Calculated properties

We ran HSE06 on MnTlRbSe₂ (space group C2/m) and found that its calculated E_gap is 2.22 eV.
We ran r2SCAN on RuNd₂NaO₆ (space group P2₁/c) and found that its elastic modulus c11 is 198 GPa, its elastic modulus c12 is 103 GPa, its elastic modulus c13 is 75.6 GPa, its elastic modulus c22 is 206 GPa, its elastic modulus c23 is 89.2 GPa and its elastic modulus c33 is 197 GPa.
We ran r2SCAN+rVV10 on C₆H₂NF₅ (space group Cc) and found that its closest H–N contact distance is 1.01 Å, its closest C–F contact distance is 1.34 Å and its closest C–N contact distance is 1.37 Å.
When NbTlCsBr₆ (space group C2/c) is calculated with r2SCAN+rVV10, the occupation n_4p per Br atom is 5.4 and the normalized first moment of the occupied Br 4p projected density of states about the VBM is -3.14 eV.
When SnCu₂Ba₂ (space group C2/c) is calculated with r2SCAN, the calculated band gap including spin-orbit coupling is 0.00 eV.
We ran r2SCAN+U on YCu3Rh4O12 (space group Im-3) and found that its CIE 1976 lightness is 68, its a* value is -3, its CIELAB b* (+ yellow, − blue) is 1 and its C* (CIELAB color) is 3.
When Sn₆MgBa₂ (space group P3̄m1) is calculated with r2SCAN, the width of the photon-energy range with hyperbolic dispersion is 0.00 eV and the mean imaginary dielectric constant ε₂ due to interband transitions at wavelengths of 800 to 2500 nm is 35.
When V₈N (space group P4₂/mnm) is calculated with r2SCAN, the unscreened Drude plasma energy is 3.81 eV, the smallest principal Drude plasma energy ħω_p is 3.15 eV, the lowest plasmon energy ħω_pl is 12.52 eV, the solar energy absorption of an opaque layer is 39 %, the visible transmittance T_vis at a film thickness of 10 nm is 19 % and the width of the photon-energy range with hyperbolic dispersion is 0.00 eV.
We ran r2SCAN on AlGaZn₂Ca (space group I4̄m2) and found that its resistivity × MFP, worst axis is 13.2 ×10⁻¹⁶ Ω m².
When ZnAgLi₂F₆ (space group P1) is calculated with r2SCAN, the E above hull is 40 meV per atom, the cohesive energy is 3.68 eV atom⁻¹ and the calculated density is 4.43 g/cm³.
When Cu₄GeP₈ (space group I4₁/a) is calculated with r2SCAN, the valence-band separation Ev1 − Ev2 is 0.00 eV.
When Ir₂TiHfSb₂ (space group Pm) is calculated with r2SCAN, the elastic modulus c44 is 78.2 GPa, the elastic modulus c55 is 78.9 GPa, the elastic modulus c66 is 67.9 GPa, the elastic modulus c15 is 0.3 GPa, the elastic modulus c25 is -0.1 GPa and the elastic modulus c35 is -0.1 GPa.
We ran HSE06 on AuCuF₆ (space group P2₁/c) and found that its calculated E_gap is 1.17 eV.
We ran r2SCAN+rVV10 on AlGaMgTe₃Se (space group P1) and found that its zz component of the Mg electric-field-gradient tensor in its principal axis system is -0.46 ×10²¹ V/m², its (Vxx − Vyy)/Vzz at the Mg site is 0.90, its absolute value of the nuclear quadrupole coupling constant of magnesium is 2.21 MHz, its maximum magnesium nuclear quadrupole resonance (NQR) frequency is 0.595 MHz, its zz component of the Ga electric-field-gradient tensor in its principal axis system is 0.84 ×10²¹ V/m² and its (Vxx − Vyy)/Vzz at the Ga site is 0.15.
We ran r2SCAN on Ag₂SeS (space group Cm) (remark: elastically unstable) and found that its calculated density is 6.55 g/cm³.
We ran r2SCAN on MoW₄V₄ (space group I4/mmm) and found that its 3d-projected local density of states at the Fermi level per eV per vanadium atom is 0.95, its 5d-projected local density of states at the Fermi level per eV per tungsten atom is 0.42 and its 4d-projected local density of states at the Fermi level per eV per molybdenum atom is 0.31.